Calculated properties

[LDA] platinum cobalt nickel silicide (PtCoNi2Si2) [P3m1], lattice parameters set to PtPdNi2Si2 values: calculated E_gap = 0.00 eV
[HSE06@PBE] brownmillerite Sr2In2O5 [Ima2]: calculated E_gap = 2.19 eV
[PBE+D3(BJ)] HfReS2Se2 [P-6m2], ε_biax = -1.2% in the (0001) plane: calculated E_gap = 0.00 eV
[r²SCAN] strontium aluminum titanium oxide (SrAl2TiO6) [R32], at p = 1.5 GPa: calculated E_gap = 2.15 eV
[HSEsol] Cs2SrGeI6 [P4/mmm], at p = 1.5 GPa: calculated E_gap = 1.75 eV
[r²SCAN] cubic BaTiO3, +3% axial strain in the [111] direction: calculated E_gap = 2.00 eV; vs experiment: unstrained BaTiO3 (Pm-3m): band gap 3.41 eV (thermal gap from high-temperature equilibrium conductivity (above 600 C), conductivity minimum vs PO2)
[HSE06@PBE] tin tungsten oxide (SnWO5) [Pm], -3.6% axial strain in the [001] direction: calculated E_gap = 2.43 eV
[GW (G₀W₀@PBE)] LiF [Fm-3m]: calculated E_gap = 13.25 eV; vs experiment: band gap 13.6 eV (NaCl structure)
[PBE] Ta-Mo-Ir-Ag compound TaMoIrAg [Pmm2]: calculated E_gap = 0.00 eV
[HSE06] ordered InP0.5As0.5 [P-4m2], +1.5% axial strain in the [001] direction: calculated E_gap = 0.86 eV
[HSE06@PBE] Al4PAs2Sb [Pm], ε_biax = -1.5% in the (010) plane: calculated E_gap = 1.49 eV
[PBE0@PBE] PbGe2SiTe5 [Cm] (remark: doubtful: the step to a band edge, which was taken from another method's bands, may not hold here): calculated E_gap = 0.84 eV
[LDA] TiPdSi2 [Pmn21]: calculated E_gap = 0.00 eV
[HSE06@PBE] BaCaHfSnO6 [F-43m]: calculated E_gap = 5.66 eV
[HSE06@PBE] calcite-type NaNO3, ε_biax = +2.4% in the (0001) plane: calculated E_gap = 5.22 eV
[HSE06@PBE] high quartz (SiO2): calculated E_gap = 7.38 eV; vs experiment: SiO2 (α-quartz, P3121): band gap 8.9 eV
[HSE06@PBE] Sn2PtS3Se3 [Cm], +2.4% biaxial strain in the (001) plane, other dimensions held: calculated E_gap = 1.56 eV
[PBE0@PBE] gallium nitride (GaN): calculated E_gap = 3.86 eV; vs experiment: band gap 3.4 eV (2H)
[HSE06+D4] calcium zinc oxide (CaZn3O4) [R3m], -3.6% [11-20] uniaxial strain, lateral dimensions fixed: calculated E_gap = 2.49 eV
[LDA] Ge2SiN4 [Pm], -1% axial strain in the [010] direction: calculated E_gap = 3.19 eV
[revPBE] Hf3SiO8 [P-43m], lattice parameters set to Hf3TiO8 values: calculated E_gap = 4.04 eV
[PBEsol] AlVO4 [P-421m]: calculated E_gap = 0.76 eV
[r2SCAN+rVV10] Ni2Cu3Al3 [C2/m]: calculated E_gap = 0.00 eV
[PBEsol] Ga4SbP3As2 [Cm], ε_biax = -2% in the (001) plane (remark: doubtful: the gap is so narrow that the bands may be crossed or inverted): calculated E_gap = 0.09 eV
[SCAN] ordered Sc0.8Ga0.2N [I4/mmm]: calculated E_gap = 0.56 eV
[HSE06] cubic HfV2O7 [Pa-3], ε_biax = +2.4% in the (111) plane: calculated E_gap = 3.96 eV
[AM05] MnFe4Pd11 [Cm]: calculated E_gap = 0.00 eV
[r²SCAN] Hf-Ta compound Hf3Ta [Pmm2]: calculated E_gap = 0.00 eV
[HSE06+D3(BJ)] GeHfO4 [P-3m1], P3m1 order with 38% unlike pairs: calculated E_gap = 4.15 eV
[optB86b-vdW] niobium tungsten sulfide (NbWS4) [P-6m2], ε_biax = +3% in the (0001) plane: calculated E_gap = 0.00 eV
[PBE] magnesium tin oxide (MgSnO2) [R-3m]: calculated E_gap = 0.29 eV
[WC] ordered Ge0.375Si0.625 [P3m1]: calculated E_gap = 0.28 eV